First-principles data

Compound; Symmetry; Theory; Remark; Excess enthalpy over a mechanical mixture of Cmmm Ru5Si and Cmmm Ru5Ge [meV/atom]
ordered Ru5Si0.5Ge0.5; C2/m; PBEsol; doubtful: the cell and its end members may not have kept one structure; 1.533